At the HSE06 with r2SCAN's spin-orbit shift level, SnS2 on Mo0.75W0.25Se2 shows a calculated band gap of Mo0.75W0.25Se2 of 1.78 eV and a calculated band gap of SnS2 of 2.46 eV. At the HSE06 with r2SCAN's spin-orbit shift level, monolayer CaI2 stacked on monolayer PdS2 shows a calculated band gap of PdS2 of 2.21 eV and a calculated band gap of CaI2 of 4.65 eV. At the HSE06 with r2SCAN's spin-orbit shift level, GaGeTe on HfS2 shows a calculated band gap of HfS2 of 2.01 eV and a calculated band gap of GaGeTe of 1.58 eV. According to HSE06 with r2SCAN's spin-orbit shift, HfNCl on MoS2 has a calculated band gap of MoS2 of 2.07 eV and a calculated band gap of HfNCl of 3.37 eV. According to HSE06 with r2SCAN's spin-orbit shift, SnO on Mo0.5W0.5Te2 has a calculated band gap of Mo0.5W0.5Te2 of 1.29 eV and a calculated band gap of SnO of 3.96 eV. At the HSE06 with r2SCAN's spin-orbit shift level, monolayer Sb2Te3 stacked on monolayer HfNBr shows a calculated band gap of HfNBr of 2.97 eV and a calculated band gap of Sb2Te3 of 0.718 eV. According to HSE06 with r2SCAN's spin-orbit shift, monolayer SbI3 stacked on monolayer antimonene has a calculated band gap of antimonene of 1.47 eV and a calculated band gap of SbI3 of 2.42 eV. At the HSE06 with r2SCAN's spin-orbit shift level, monolayer HgI2 stacked on monolayer WSe2 shows a calculated band gap of WSe2 of 1.72 eV and a calculated band gap of HgI2 of 2.56 eV. According to HSE06 with r2SCAN's spin-orbit shift, monolayer BiTeI stacked on monolayer Mo0.75W0.25Se2 has a calculated band gap of Mo0.75W0.25Se2 of 1.78 eV and a calculated band gap of BiTeI of 1.17 eV. According to HSE06 with r2SCAN's spin-orbit shift, monolayer AlOCl stacked on monolayer MoSe2 has a calculated band gap of MoSe2 of 1.79 eV and a calculated band gap of AlOCl of 7.51 eV. According to HSE06 with r2SCAN's spin-orbit shift, Mg(OH)2 on GaSe has a calculated band gap of GaSe of 2.98 eV and a calculated band gap of Mg(OH)2 of 4.69 eV. At the HSE06 with r2SCAN's spin-orbit shift level, monolayer CdI2 stacked on monolayer BiTeCl shows a calculated band gap of BiTeCl of 1.54 eV and a calculated band gap of CdI2 of 3.12 eV. At the HSE06 with r2SCAN's spin-orbit shift level, monolayer SnS2 stacked on monolayer BiOI shows a calculated band gap of BiOI of 2.01 eV and a calculated band gap of SnS2 of 2.46 eV. According to HSE06 with r2SCAN's spin-orbit shift, HfNBr on Mo0.5W0.5Se2 has a calculated band gap of Mo0.5W0.5Se2 of 1.76 eV and a calculated band gap of HfNBr of 2.97 eV. According to HSE06 with r2SCAN's spin-orbit shift, monolayer HfSe3 stacked on monolayer HfNCl has a calculated band gap of HfNCl of 3.37 eV and a calculated band gap of HfSe3 of 1.05 eV. At the HSE06 with r2SCAN's spin-orbit shift level, monolayer GaS stacked on monolayer GaGeTe shows a calculated band gap of GaGeTe of 1.58 eV and a calculated band gap of GaS of 3.30 eV.